Computed values

Within r2SCAN+rVV10, hydroxylated rutile SnO2(110), with 4.7 terminal OH and 4.7 bridging OH per nm², after adsorbing 4.7 HCl per nm² (A = 1.29 nm² per surface cell) (remark: from a provisional projection; sensitive to the slab's thickness) is found to have a pre-modification mean ICOHP of the back bonds to O that survive, at surface Sn that becomes bonded to 1 added Cl of -4.54 eV and a final-state average ICOHP of the unbroken back bonds to O of surface Sn atoms having 1 added Cl neighbors of -4.51 eV.
(0001)-oriented α-Al₂O₃ with 2.9 HCl/nm² adsorbed on a previously adsorbate-free surface (A = 1.37 nm² per surface cell) was studied in r2SCAN+rVV10 (remark: from a provisional projection), where its pre-modification mean ICOHP of the back bonds to O that survive, at surface Al that becomes bonded to 1 added Cl equals -6.94 eV and its final-state average ICOHP of the unbroken back bonds to O of surface Al atoms having 1 added Cl neighbors equals -5.58 eV.
the pristine monoclinic ZrO₂(1̄11) slab after swapping 0.8 O atoms per nm² for 2 F atoms each (A = 1.33 nm² per surface cell) was studied in r2SCAN+rVV10 (remark: from a provisional projection), where its pre-modification mean ICOHP of the back bonds to O that survive, at surface Zr that becomes bonded to 1 added F equals -3.96 eV and its final-state average ICOHP of the unbroken back bonds to O of surface Zr atoms having 1 added F neighbors equals -4.10 eV.
a restructured amorphous SiO₂ surface bearing free OH groups following uptake of 4.1 HF per nm² (A = 1.45 nm² per surface cell) was studied in r2SCAN+rVV10 (remark: a rebuilt layer, which a real surface needn't reach; from a provisional projection; one patch of a glass that a learned potential made), where its pre-modification ⟨ICOHP(Si–O)⟩ over unbroken backbonds of outward-displaced surface Si coordinated by 1 added F equals -8.87 eV and its avg. intact Si-O back-bond ICOHP (after modification, lifted surface Si bonded to 1 added F) equals -8.99 eV.
restructured clean β-Ga₂O₃(010) after O-to-F exchange of 7.3 O nm⁻² at 2 F per O removed (A = 1.37 nm² per surface cell) was studied in r2SCAN+rVV10 (remark: a rebuilt layer, which a real surface needn't reach; from a provisional projection), where its pre-modification mean ICOHP of the back bonds to O that survive, at surface Ga that becomes bonded to 1 added F equals -4.35 eV and its final-state average ICOHP of the unbroken back bonds to O of surface Ga atoms having 1 added F neighbors equals -4.61 eV.
Within r2SCAN+rVV10, aminated monoclinic HfO2(001), with 3.8 bridging NH2 and 3.8 bridging OH per nm², after replacing 2.8 NH2 per nm² by Br (1.05 nm² cell) (remark: from a provisional projection; the starting surface has a lower form) is found to have a pre-modification mean ICOHP of the back bonds to O that survive, at surface Hf that becomes bonded to 1 added Br of -5.11 eV and a final-state average ICOHP of the unbroken back bonds to O of surface Hf atoms having 1 added Br neighbors of -5.00 eV.
fluorinated wurtzite ZnO(0001) (5.6 bridging F/nm²) after substitution of 5.5 O/nm² by 2 F each (A = 1.08 nm² per surface cell) was studied in r2SCAN+rVV10 (remark: from a provisional projection; the polar slab has an unscreened field), where its pre-modification mean ICOHP of the back bonds to O that survive, at surface Zn that becomes bonded to 1 added F equals -2.04 eV and its final-state average ICOHP of the unbroken back bonds to O of surface Zn atoms having 1 added F neighbors equals -2.17 eV.
the surface of amorphous InGaZnO₄, initially clean, on which O atoms at an areal density of 1.7 nm⁻² have each been replaced with 2 F (A = 1.16 nm² per surface cell) was studied in r2SCAN+rVV10 (remark: from a provisional projection; one patch of a glass that a learned potential made), where its pre-modification mean ICOHP of the back bonds to O that survive, at surface In that becomes bonded to 1 added F equals -4.47 eV and its final-state average ICOHP of the unbroken back bonds to O of surface In atoms having 1 added F neighbors equals -4.54 eV.
Within r2SCAN+rVV10, initially bare anatase TiO2(101), after replacing 2.6 O per nm² by S (A = 1.16 nm² per surface cell) (remark: from a provisional projection) is found to have a pre-modification mean ICOHP of the back bonds to O that survive, at surface Ti that becomes bonded to 1 added S of -4.08 eV and a final-state average ICOHP of the unbroken back bonds to O of surface Ti atoms having 1 added S neighbors of -4.20 eV.